Computed values

Sc3SnO (P4/mbm), (201) surface
functional: DFT-r2SCAN
surface energy σ: 1.11 J/m^2